r2SCAN+U run on MgMo2O5 (Cmcm) finished: theoretical energy band gap = 1.7 eV
r²SCAN run on Zr2Cl (P-3m1) (remark: the magnetic order is undecided) finished: largest site-resolved magnetic moment = 0.28 μB, magnetisation μ_0M = 0.00 T, abs((N_↑ − N_↓)/(N_↑ + N_↓)) at E_F = 0.00 %, energy of the lowest non-ferromagnetic order relative to the ferromagnetic state = -1.4 meV per magnetic atom
HSEsol run on CaHg7Zn24Se32 (Cm) finished: volume per atom = 24 A^3/atom
r²SCAN run on Nb26Au (Im-3m), no spin finished: theoretical density = 8.95 g/cm3, cohesive energy of the solid = 6.34 eV per atom, N(E_F) = 1.204 per eV per atom